Relaxed structures from a DFT study of these cases:
- an S vacancy with added Cl near the interface of amorphous Al2O3 on monolayer MoS2
- an S vacancy near the interface of amorphous Al2O3 on monolayer MoS2

They can include metastable forms and reference structures, such as a clean host or a free molecule. Learned potentials proposed many of the starting structures, and made any amorphous part.

A periodic cell (Al60ClH8Mo16O94S31, charge -1, net moment 2 μB), relaxed in r2SCAN+rVV10:
210
Lattice="12.6898 0 0 0 10.9897 0 0 0 19.6064" pbc="T T T"
S 0.312 7.28 1.448
S 3.519 1.756 1.506
S 6.679 1.754 1.498
S 9.848 1.761 1.504
S 1.906 4.488 1.48
S 5.103 4.49 1.471
S 8.263 4.512 1.485
S 11.439 4.512 1.48
S 6.694 7.274 1.483
S 9.838 7.28 1.477
S 5.082 9.991 1.533
S 8.255 10.007 1.507
S 11.41 10.011 1.518
S 0.307 1.763 1.57
S 3.52 7.259 1.553
S 1.968 9.987 1.552
Mo 6.679 3.591 3.048
Mo 9.853 3.607 3.044
Mo 1.87 6.325 2.981
Mo 5.141 6.306 3.004
Mo 8.273 6.349 3.036
Mo 11.428 6.359 3.018
Mo 8.262 0.847 3.06
Mo 11.42 0.842 3.081
Mo 1.93 0.86 3.072
Mo 5.098 0.851 3.07
Mo 0.327 3.613 3.071
Mo 3.512 3.596 3.054
Mo 0.317 9.087 3.053
Mo 3.531 9.088 3.129
Mo 6.684 9.093 3.077
Mo 9.842 9.094 3.066
S 0.329 1.779 4.631
S 3.517 1.774 4.613
S 6.685 1.775 4.621
S 9.841 1.785 4.612
S 1.931 4.544 4.603
S 5.091 4.515 4.609
S 8.267 4.518 4.6
S 11.428 4.553 4.586
S 0.333 7.246 4.585
S 6.684 7.24 4.61
S 9.855 7.256 4.602
S 1.891 10.011 4.592
S 5.121 10.034 4.647
S 8.267 10.011 4.632
S 11.433 9.998 4.627
Cl 3.515 7.429 5.022
H 2.019 10.643 6.579
H 8.366 6.962 6.771
H 9.047 1.821 7.012
H 3.216 2.314 7.302
O 11.41 3.496 7.327
O 2.251 2.625 7.367
O 2.303 10.898 7.474
O 11.675 6.566 7.707
O 8.544 6.879 7.721
O 10.567 9.133 7.679
O 12.363 0.628 7.835
O 4.738 2.032 7.789
O 9.464 1.597 7.85
O 0.776 8.882 7.869
O 6.679 4.543 8.023
Al 11.244 2.007 8.145
O 3.892 4.784 8.098
Al 12.03 4.873 8.121
O 1.099 5.33 8.067
Al 1.349 1.302 8.239
Al 10.253 7.534 8.196
Al 12.02 9.859 8.224
Al 0.793 7.13 8.302
O 2.753 7.56 8.344
Al 5.282 3.595 8.402
O 4.584 9.885 8.431
Al 2.243 4.059 8.457
Al 2.541 9.364 8.468
Al 7.154 6.061 8.614
O 5.652 7.127 8.582
Al 5.191 0.602 8.69
Al 3.997 6.408 8.764
O 6.861 1.061 9.128
O 0.507 2.744 9.236
Al 8.582 1.39 9.404
Al 5.566 8.723 9.361
O 2.373 1.098 9.676
O 10.857 1.919 9.909
O 11.601 4.81 9.861
O 10.129 7.202 9.907
O 0.265 7.297 10.012
O 12.043 9.891 10.015
O 2.665 3.759 10.145
O 9.386 0.018 10.18
O 5.295 3.39 10.206
O 6.928 9.332 10.248
O 2.187 9.644 10.24
O 7.619 6.174 10.325
O 4.885 0.545 10.503
O 3.752 6.146 10.525
O 8.049 2.555 10.648
Al 1.657 2.395 10.656
Al 11.822 3.235 10.662
Al 11.219 0.272 10.813
Al 11.561 6.381 10.758
Al 6.231 1.913 10.872
O 4.685 8.563 10.877
Al 0.604 8.837 10.911
Al 3.155 0.138 10.951
Al 4.03 4.435 11.115
Al 8.261 10.083 11.107
Al 8.962 7.124 11.326
O 0.126 0.94 11.4
Al 3.457 7.554 11.62
O 0.534 3.247 11.845
Al 6.859 5.588 11.802
Al 5.658 9.931 11.753
O 9.198 8.813 11.862
O 7.081 0.167 12.005
O 10.6 3.504 12.033
O 2.629 1.656 12.145
Al 8.875 3.112 12.072
O 10.27 6.205 12.111
O 1.799 7.925 12.134
O 5.335 4.954 12.328
O 12.607 5.696 12.267
O 12.092 8.412 12.337
O 3.938 10.33 12.414
O 10.654 10.816 12.515
O 5.887 2.273 12.642
O 2.917 4.35 12.633
O 7.738 4.298 12.687
O 7.771 6.78 12.748
Al 0.776 1.54 12.913
Al 10.586 9.1 13.04
Al 1.053 4.426 13.107
Al 10.988 4.915 13.097
Al 0.517 7.16 13.146
O 8.848 1.794 13.213
O 6.245 9.01 13.192
O 4.062 7.13 13.276
Al 7.109 1.239 13.632
Al 3.245 2.697 13.644
Al 10.347 1.044 13.722
Al 6.087 3.806 13.742
O 1.439 0.019 13.779
Al 3.177 10.794 13.868
Al 3.487 5.572 13.986
O 12.029 1.545 14.096
Al 8.153 5.705 14.105
O 1.63 5.858 14.147
O 1.509 2.842 14.152
Al 4.959 8.358 14.175
O 12.226 4.342 14.325
O 9.676 4.769 14.315
O 9.509 8.622 14.484
O 3.791 1.258 14.642
O 4.333 3.888 14.551
O 12.18 7.147 14.689
O 6.9 2.598 14.84
O 6.603 5.242 14.802
Al 7.533 9.131 14.767
O 6.994 10.891 14.815
O 3.708 9.47 14.93
O 11.736 9.749 14.939
Al 0.304 10.927 15.105
O 9.807 0.432 15.232
Al 12.619 2.814 15.397
O 6.08 8.236 15.511
Al 0.092 5.629 15.68
O 3.79 5.993 15.722
O 8.497 6.544 15.729
Al 10.142 7.13 15.795
Al 9.928 4.34 16.05
Al 12.587 8.359 16.018
Al 10.087 9.8 16.043
O 10.834 2.816 16.247
O 1.211 9.585 16.151
O 0.548 1.272 16.267
Al 4.137 1.399 16.389
Al 4.321 4.405 16.429
O 11.038 5.668 16.401
O 8.299 9.608 16.439
O 0.696 4.102 16.515
Al 2.933 9.515 16.512
Al 7.028 2.74 16.607
Al 7.098 5.483 16.586
Al 7.119 0.005 16.663
Al 9.884 1.391 16.705
O 1.027 6.957 16.668
O 3.349 2.914 16.791
O 8.35 4.115 16.79
O 10.941 8.337 16.792
O 5.779 1.289 16.895
O 5.898 4.076 17.041
Al 2.74 6.632 17.02
O 3.057 0.175 17.201
O 8.194 1.433 17.161
Al 5.627 8.069 17.204
O 3.695 8.147 17.339
O 10.612 10.979 17.494
Al 2.006 3.74 17.602
Al 1.415 0.766 17.692
O 6.351 6.626 17.68
O 6.01 9.771 17.715
O 2.976 5.146 17.912
H 11.384 10.825 18.073
H 5.524 10.191 18.435
O 1.555 2.332 18.586
O 0.371 10.741 18.599
H 0.642 10.15 19.305
H 1.001 2.335 19.397

A periodic cell (Al60ClH8Mo16O94S31, charge -2, net moment 1 μB), relaxed in r2SCAN+rVV10:
210
Lattice="12.6898 0 0 0 10.9897 0 0 0 19.6064" pbc="T T T"
S 5.327 4.401 1.448
S 3.747 7.142 1.394
S 0.537 7.177 1.428
S 6.937 7.164 1.438
S 3.732 1.667 1.498
S 6.905 1.663 1.496
S 10.08 1.673 1.526
S 2.133 4.411 1.473
S 8.499 4.415 1.498
S 11.672 4.42 1.504
S 10.073 7.182 1.496
S 2.173 9.91 1.481
S 5.308 9.907 1.463
S 8.495 9.921 1.502
S 11.625 9.922 1.535
S 0.536 1.67 1.599
Mo 2.142 6.308 2.937
Mo 5.337 6.279 2.94
Mo 5.312 0.744 3.045
Mo 3.739 3.52 3.034
Mo 6.901 3.503 3.041
Mo 8.49 6.255 3.04
Mo 11.674 6.269 3.035
Mo 3.743 8.91 2.975
Mo 0.564 8.985 3.031
Mo 6.896 8.984 3.029
Mo 2.166 0.744 3.066
Mo 11.651 0.747 3.101
Mo 8.48 0.754 3.066
Mo 0.567 3.53 3.082
Mo 10.083 3.519 3.068
Mo 10.066 8.997 3.078
S 0.579 1.673 4.643
S 3.744 1.68 4.6
S 6.881 1.673 4.617
S 10.065 1.686 4.627
S 8.477 4.428 4.611
S 2.192 4.529 4.567
S 5.301 4.493 4.559
S 11.675 4.466 4.604
S 0.632 7.175 4.581
S 6.848 7.165 4.58
S 10.078 7.161 4.614
S 2.193 9.815 4.562
S 5.279 9.837 4.574
S 8.46 9.904 4.618
S 11.679 9.889 4.63
Cl 3.901 7.107 6.171
H 1.929 10.666 6.607
H 8.295 7 6.774
H 8.82 1.629 6.941
H 3.136 2.319 7.307
O 11.354 3.506 7.306
O 2.18 2.651 7.375
O 2.183 10.932 7.504
O 11.629 6.539 7.745
O 8.509 6.885 7.713
O 10.5 9.129 7.707
O 12.247 0.653 7.826
O 9.308 1.569 7.766
O 4.698 2.055 7.792
O 0.688 8.901 7.897
Al 11.069 2.001 8.044
O 6.67 4.563 8.029
O 3.9 4.775 8.056
O 1.062 5.347 8.078
Al 12 4.838 8.166
Al 10.209 7.516 8.201
Al 11.941 9.881 8.243
Al 1.232 1.355 8.26
Al 5.269 3.617 8.395
Al 2.274 4.13 8.395
Al 0.739 7.145 8.364
Al 3.976 6.508 8.452
Al 2.432 9.409 8.526
O 4.501 9.931 8.452
Al 7.115 6.093 8.623
O 5.67 7.187 8.607
O 2.599 7.619 8.641
Al 5.149 0.632 8.697
O 6.817 1.102 9.149
O 0.415 2.743 9.268
Al 8.559 1.449 9.414
Al 5.483 8.754 9.377
O 2.287 1.167 9.688
O 10.624 1.951 9.792
O 11.545 4.738 9.897
O 10.06 7.175 9.908
O 0.131 7.317 10.043
O 11.967 9.95 10.046
O 2.644 3.851 10.095
O 9.277 0.01 10.18
O 5.266 3.426 10.203
O 7.576 6.184 10.339
O 6.832 9.374 10.273
O 2.053 9.757 10.289
O 3.828 6.176 10.417
O 4.818 0.602 10.503
Al 1.657 2.536 10.624
O 7.988 2.588 10.669
Al 11.772 3.079 10.671
Al 11.478 6.319 10.745
Al 11.024 0.278 10.795
Al 3.084 0.202 10.949
Al 6.181 1.949 10.869
O 4.579 8.649 10.881
Al 0.519 8.851 10.925
Al 4.018 4.516 11.059
Al 8.167 10.091 11.134
Al 8.903 7.126 11.325
O 12.44 1.198 11.405
Al 3.401 7.522 11.517
Al 5.57 9.987 11.745
O 0.528 3.328 11.832
Al 6.795 5.622 11.805
O 9.136 8.816 11.851
O 7.011 0.204 12.02
O 2.521 1.704 12.117
Al 8.815 3.143 12.087
O 10.553 3.467 12.058
O 10.195 6.188 12.113
O 1.744 7.896 12.079
O 5.281 4.982 12.345
O 12.53 5.727 12.283
O 12.055 8.485 12.384
O 3.877 10.421 12.417
O 10.52 10.829 12.529
O 5.814 2.307 12.644
O 2.869 4.397 12.604
O 7.678 4.332 12.696
O 7.707 6.809 12.759
Al 0.66 1.635 12.869
Al 10.511 9.12 13.046
Al 1.005 4.482 13.103
Al 10.933 4.906 13.093
Al 0.46 7.191 13.136
O 8.764 1.829 13.232
O 3.998 7.158 13.222
O 6.178 9.05 13.176
Al 7.03 1.271 13.63
Al 3.171 2.74 13.621
O 1.326 0.068 13.697
Al 10.268 1.082 13.721
Al 6.018 3.835 13.738
Al 3.069 10.831 13.85
Al 3.442 5.611 13.952
O 11.952 1.582 14.108
O 1.44 2.888 14.144
Al 8.095 5.717 14.101
O 1.578 5.9 14.144
Al 4.875 8.39 14.131
O 12.168 4.375 14.336
O 9.617 4.775 14.318
O 4.263 3.918 14.542
O 9.439 8.642 14.484
O 3.689 1.292 14.628
O 12.116 7.181 14.689
Al 7.446 9.162 14.75
O 6.822 2.627 14.843
O 6.541 5.267 14.804
O 6.915 10.922 14.813
O 3.621 9.498 14.893
O 11.654 9.793 14.942
Al 0.221 10.98 15.06
O 9.736 0.471 15.239
Al 12.559 2.853 15.401
O 5.992 8.265 15.482
Al 0.025 5.666 15.681
O 3.74 6.038 15.694
O 8.442 6.558 15.727
Al 10.081 7.162 15.786
Al 12.519 8.405 16.003
Al 10.014 9.833 16.036
Al 9.863 4.371 16.057
O 1.151 9.626 16.09
O 0.494 1.302 16.247
O 10.772 2.849 16.266
Al 4.069 1.433 16.367
Al 4.255 4.443 16.41
O 10.973 5.701 16.403
O 8.225 9.635 16.425
O 0.634 4.139 16.521
Al 2.865 9.547 16.483
Al 6.956 2.77 16.607
Al 7.033 5.511 16.581
Al 7.047 0.035 16.655
Al 9.816 1.425 16.712
O 0.963 6.999 16.662
O 3.288 2.948 16.776
O 8.283 4.14 16.795
O 10.875 8.371 16.786
O 5.708 1.321 16.886
O 5.828 4.11 17.038
Al 2.679 6.668 16.989
O 2.998 0.201 17.175
O 8.122 1.461 17.164
Al 5.551 8.098 17.177
O 3.626 8.183 17.314
O 10.54 0.018 17.5
Al 1.953 3.771 17.595
Al 1.361 0.792 17.669
O 6.285 6.664 17.663
O 5.936 9.797 17.69
O 2.924 5.181 17.878
H 11.312 10.845 18.074
H 5.497 10.19 18.454
O 1.504 2.353 18.564
O 0.349 10.726 18.562
H 0.622 10.198 19.315
H 1.036 2.33 19.429

A periodic cell (Al60ClH8Mo16O94S31, charge -2, net moment 1 μB), relaxed in r2SCAN+rVV10:
210
Lattice="12.6898 0 0 0 10.9897 0 0 0 19.6064" pbc="T T T"
S 1.955 4.502 1.446
S 0.348 7.308 1.413
S 3.564 7.255 1.41
S 3.582 1.805 1.506
S 6.731 1.794 1.507
S 9.896 1.779 1.516
S 8.314 4.538 1.508
S 11.482 4.534 1.477
S 9.868 7.3 1.494
S 8.287 10.021 1.522
S 11.461 10.031 1.522
S 0.361 1.775 1.565
S 5.167 4.614 1.555
S 6.677 7.259 1.571
S 2.085 9.993 1.583
S 5.094 9.994 1.579
Mo 1.951 6.381 2.894
Mo 3.559 3.646 3.048
Mo 11.487 6.382 3.013
Mo 0.382 9.097 3.036
Mo 1.993 0.915 3.072
Mo 5.148 0.915 3.076
Mo 8.305 0.868 3.073
Mo 11.481 0.86 3.083
Mo 0.375 3.635 3.054
Mo 6.758 3.615 3.08
Mo 9.909 3.631 3.055
Mo 8.334 6.352 3.073
Mo 5.032 6.459 3.133
Mo 3.607 8.889 3.146
Mo 6.731 9.111 3.106
Mo 9.892 9.119 3.077
S 0.39 1.805 4.635
S 3.567 1.825 4.611
S 6.737 1.794 4.65
S 9.903 1.799 4.613
S 8.337 4.533 4.634
S 1.982 4.622 4.561
S 5.138 4.557 4.626
S 11.496 4.58 4.582
S 0.436 7.268 4.559
S 9.928 7.281 4.615
S 1.995 10.001 4.579
S 8.318 10.034 4.65
S 11.509 10.011 4.623
S 6.762 7.278 4.667
S 5.147 10.056 4.651
Cl 3.762 7.402 5.259
H 2.026 10.67 6.576
H 8.335 7.029 6.781
H 8.896 1.567 6.926
H 3.187 2.292 7.292
O 11.401 3.47 7.31
O 2.233 2.62 7.379
O 2.247 10.904 7.499
O 11.671 6.511 7.744
O 8.536 6.893 7.722
O 10.555 9.108 7.732
O 12.307 0.622 7.836
O 9.362 1.521 7.766
O 4.735 2.045 7.808
O 0.746 8.864 7.902
Al 11.117 1.961 8.034
O 6.701 4.548 8.033
O 3.928 4.811 8.06
O 1.1 5.314 8.076
Al 12.037 4.805 8.162
Al 10.253 7.495 8.203
Al 12.003 9.855 8.245
Al 1.288 1.319 8.255
Al 0.763 7.105 8.31
Al 5.303 3.606 8.395
Al 2.299 4.09 8.398
O 2.733 7.565 8.378
O 4.571 9.905 8.434
Al 2.498 9.365 8.472
Al 7.156 6.075 8.611
O 5.656 7.143 8.584
Al 5.2 0.611 8.688
Al 4.004 6.428 8.746
O 6.865 1.075 9.15
O 0.493 2.728 9.267
Al 8.611 1.411 9.409
Al 5.544 8.736 9.356
O 2.313 1.103 9.702
O 10.693 1.915 9.789
O 11.602 4.709 9.898
O 10.129 7.144 9.912
O 0.236 7.267 10.028
O 2.718 3.804 10.091
O 12.043 9.918 10.051
O 5.317 3.416 10.208
O 9.336 10.969 10.184
O 7.609 6.175 10.331
O 6.895 9.333 10.261
O 2.153 9.651 10.252
O 4.866 0.567 10.498
O 3.779 6.157 10.516
Al 1.716 2.491 10.63
O 8.044 2.551 10.666
Al 11.836 3.05 10.667
Al 11.552 6.29 10.748
Al 11.09 0.247 10.796
Al 3.141 0.145 10.939
Al 6.233 1.92 10.865
O 4.653 8.582 10.87
Al 0.578 8.806 10.916
Al 4.058 4.458 11.111
Al 8.226 10.055 11.132
Al 8.968 7.092 11.327
O 12.51 1.165 11.401
Al 3.446 7.552 11.613
O 0.592 3.296 11.834
Al 6.862 5.583 11.808
Al 5.633 9.933 11.754
O 9.192 8.783 11.854
O 7.06 0.157 12.02
O 2.588 1.663 12.121
Al 8.874 3.1 12.086
O 10.614 3.424 12.058
O 10.254 6.141 12.106
O 1.786 7.907 12.129
O 5.337 4.963 12.345
O 12.594 5.693 12.285
O 12.086 8.422 12.363
O 3.919 10.349 12.406
O 10.587 10.795 12.528
O 5.87 2.272 12.641
O 2.927 4.351 12.621
O 7.735 4.289 12.692
O 7.776 6.767 12.758
Al 0.719 1.597 12.874
Al 1.058 4.443 13.115
Al 10.988 4.864 13.095
Al 10.567 9.088 13.054
O 8.82 1.783 13.227
Al 0.501 7.157 13.153
O 6.228 9.002 13.187
O 4.054 7.132 13.268
Al 7.087 1.23 13.636
Al 3.227 2.696 13.64
O 1.384 0.028 13.694
Al 10.327 1.044 13.725
Al 6.074 3.799 13.749
Al 3.128 10.789 13.849
Al 3.495 5.57 13.983
O 12.01 1.546 14.107
Al 8.156 5.681 14.107
O 1.636 5.861 14.147
O 1.496 2.847 14.15
Al 4.944 8.358 14.175
O 12.226 4.336 14.339
O 9.674 4.733 14.319
O 9.486 8.612 14.489
O 3.751 1.248 14.63
O 4.319 3.881 14.553
O 12.17 7.139 14.699
O 6.878 2.587 14.843
O 6.599 5.232 14.802
Al 7.522 9.125 14.775
O 6.979 10.881 14.821
O 3.686 9.471 14.907
O 11.71 9.747 14.929
Al 0.282 10.931 15.062
O 9.796 0.435 15.243
Al 12.614 2.807 15.411
O 6.063 8.244 15.515
Al 0.078 5.622 15.697
O 3.795 5.998 15.714
O 8.499 6.522 15.729
Al 10.136 7.122 15.803
Al 12.579 8.36 16.015
Al 10.077 9.799 16.045
Al 9.918 4.329 16.061
O 1.211 9.576 16.075
O 0.548 1.251 16.251
O 10.829 2.808 16.268
Al 4.119 1.388 16.38
Al 4.297 4.404 16.447
O 11.027 5.659 16.409
O 8.29 9.602 16.442
O 0.69 4.095 16.528
Al 2.92 9.509 16.496
Al 7.009 2.727 16.611
Al 7.085 5.468 16.587
Al 9.873 1.385 16.722
O 1.02 6.953 16.671
Al 7.102 10.984 16.675
O 3.334 2.901 16.787
O 8.336 4.099 16.79
O 10.934 8.335 16.789
O 5.762 1.278 16.883
O 5.882 4.066 17.037
Al 2.736 6.629 17.012
O 3.044 0.163 17.18
O 8.179 1.422 17.167
Al 5.614 8.064 17.212
O 3.685 8.145 17.319
O 10.612 10.97 17.494
Al 1.999 3.722 17.619
Al 1.404 0.745 17.688
O 6.34 6.617 17.667
O 6.001 9.76 17.729
O 2.987 5.129 17.88
H 11.365 10.796 18.092
H 5.585 10.139 18.515
O 1.534 2.305 18.576
O 0.413 10.64 18.555
H 1.021 2.296 19.422
H 0.676 10.215 19.378

A periodic cell (Al60ClH8Mo16O94S31, charge -2, net moment 1 μB), relaxed in r2SCAN+rVV10:
210
Lattice="12.6898 0 0 0 10.9897 0 0 0 19.6064" pbc="T T T"
S 1.84 4.647 1.436
S 5.051 4.655 1.424
S 0.254 7.439 1.422
S 3.458 7.402 1.424
S 6.642 7.431 1.44
S 3.468 1.915 1.479
S 6.621 1.904 1.469
S 9.794 1.915 1.492
S 8.211 4.667 1.462
S 11.38 4.669 1.465
S 9.784 7.437 1.465
S 8.194 10.163 1.488
S 11.362 10.167 1.508
S 0.252 1.915 1.552
S 1.973 10.107 1.598
S 4.967 10.104 1.561
Mo 1.851 6.518 2.921
Mo 5.049 6.51 2.93
Mo 5.037 1.031 3.046
Mo 8.199 1.003 3.04
Mo 0.268 3.772 3.046
Mo 3.457 3.771 3.005
Mo 6.624 3.751 3.014
Mo 9.796 3.766 3.028
Mo 8.209 6.502 3.011
Mo 11.376 6.511 3.003
Mo 0.264 9.232 3.043
Mo 1.883 1.047 3.057
Mo 11.37 0.996 3.068
Mo 6.628 9.232 3.052
Mo 9.784 9.253 3.052
Mo 3.475 9.028 3.183
S 5.018 4.729 4.547
S 0.281 1.942 4.62
S 6.621 1.939 4.601
S 9.782 1.939 4.591
S 3.471 1.957 4.581
S 1.896 4.744 4.551
S 8.2 4.675 4.576
S 11.376 4.707 4.573
S 0.309 7.399 4.561
S 6.591 7.394 4.579
S 9.793 7.409 4.583
S 11.38 10.149 4.615
S 1.858 10.165 4.574
S 5.053 10.177 4.619
S 8.198 10.163 4.611
Cl 3.441 7.757 5.449
H 2.057 10.634 6.59
H 8.406 6.935 6.774
H 8.949 1.558 6.925
H 3.216 2.251 7.299
O 11.44 3.432 7.307
O 2.263 2.579 7.388
O 2.29 10.862 7.513
O 8.577 6.837 7.725
O 10.596 9.067 7.734
O 12.349 0.581 7.839
O 9.409 1.48 7.767
O 4.766 1.999 7.814
O 11.705 6.473 7.751
O 0.787 8.82 7.908
Al 11.164 1.926 8.043
O 6.731 4.501 8.04
O 3.959 4.763 8.072
O 1.131 5.271 8.086
Al 12.069 4.767 8.165
Al 10.29 7.456 8.212
Al 12.045 9.812 8.249
Al 1.328 1.273 8.268
Al 0.807 7.063 8.328
Al 5.334 3.558 8.405
Al 2.328 4.047 8.411
O 2.755 7.508 8.449
O 4.607 9.857 8.443
Al 2.543 9.313 8.469
Al 7.189 6.028 8.617
O 5.689 7.097 8.59
Al 5.234 0.565 8.694
Al 4.04 6.377 8.765
O 6.9 1.029 9.153
O 0.525 2.685 9.275
Al 8.648 1.368 9.408
Al 5.578 8.69 9.365
O 2.353 1.068 9.713
O 10.729 1.875 9.795
O 11.632 4.669 9.902
O 10.156 7.106 9.919
O 0.26 7.228 10.038
O 2.748 3.764 10.105
O 12.078 9.879 10.055
O 5.349 3.366 10.218
O 9.371 10.928 10.187
O 7.639 6.131 10.337
O 6.932 9.287 10.267
O 2.187 9.615 10.256
O 4.902 0.519 10.505
O 3.832 6.105 10.536
Al 1.747 2.45 10.643
O 8.078 2.508 10.668
Al 11.867 3.012 10.675
Al 11.125 0.206 10.801
Al 11.579 6.249 10.755
Al 3.174 0.099 10.944
Al 6.27 1.871 10.873
O 4.688 8.539 10.88
Al 0.614 8.768 10.92
Al 4.093 4.407 11.125
Al 8.261 10.015 11.136
Al 8.996 7.053 11.334
O 12.546 1.123 11.408
Al 3.482 7.506 11.618
O 0.622 3.256 11.843
Al 6.891 5.539 11.815
Al 5.666 9.893 11.76
O 9.223 8.743 11.864
O 7.094 0.116 12.024
O 2.619 1.622 12.135
Al 8.905 3.059 12.09
O 10.644 3.386 12.064
O 10.283 6.102 12.113
O 1.821 7.862 12.131
O 12.623 5.654 12.292
O 5.37 4.913 12.359
O 12.122 8.387 12.372
O 3.951 10.308 12.416
O 10.618 10.755 12.533
O 5.904 2.228 12.649
O 2.958 4.308 12.633
O 7.767 4.248 12.697
O 7.803 6.726 12.765
Al 0.749 1.556 12.883
Al 1.087 4.404 13.123
Al 11.017 4.825 13.101
Al 10.601 9.048 13.063
O 8.85 1.743 13.232
Al 0.534 7.118 13.158
O 6.259 8.963 13.195
O 4.086 7.09 13.277
Al 7.119 1.189 13.644
Al 10.356 1.003 13.73
Al 3.254 2.656 13.652
O 1.412 10.977 13.703
Al 6.105 3.755 13.758
Al 3.156 10.751 13.856
Al 3.526 5.529 13.991
O 12.037 1.507 14.113
Al 8.184 5.64 14.113
O 1.523 2.808 14.16
O 1.667 5.822 14.154
Al 4.972 8.322 14.181
O 12.253 4.298 14.345
O 9.702 4.694 14.326
O 9.517 8.569 14.497
O 3.775 1.207 14.644
O 4.348 3.837 14.565
O 12.203 7.102 14.704
O 6.629 5.188 14.81
Al 7.548 9.085 14.78
O 7.007 10.841 14.828
O 6.91 2.546 14.852
O 3.713 9.433 14.916
O 11.736 9.71 14.937
Al 0.309 10.892 15.069
O 9.821 0.396 15.247
Al 12.641 2.769 15.416
O 6.09 8.203 15.522
Al 0.105 5.585 15.702
O 3.823 5.955 15.723
O 8.524 6.482 15.737
Al 10.159 7.087 15.81
Al 12.607 8.321 16.022
Al 9.945 4.291 16.068
O 1.237 9.538 16.085
Al 10.103 9.761 16.053
O 0.575 1.214 16.255
O 10.856 2.77 16.274
Al 4.143 1.347 16.392
O 11.053 5.624 16.414
O 8.316 9.561 16.448
O 0.716 4.059 16.533
Al 4.325 4.362 16.456
Al 2.946 9.471 16.504
Al 7.037 2.686 16.62
Al 7.113 5.427 16.594
Al 9.898 1.347 16.726
O 1.047 6.914 16.679
Al 7.128 10.943 16.681
O 3.36 2.861 16.802
O 8.364 4.06 16.799
O 10.962 8.297 16.797
O 5.787 1.237 16.892
O 5.91 4.025 17.047
Al 2.763 6.59 17.019
O 3.066 0.124 17.196
O 8.204 1.382 17.175
Al 5.64 8.025 17.218
O 3.713 8.105 17.326
O 10.63 10.932 17.503
Al 2.022 3.686 17.625
Al 1.424 0.711 17.695
O 6.364 6.576 17.674
O 6.026 9.721 17.736
O 3.013 5.091 17.891
H 11.398 10.763 18.087
H 5.589 10.111 18.506
O 1.543 2.274 18.583
O 0.408 10.617 18.552
H 0.988 2.286 19.403
H 0.662 10.188 19.375
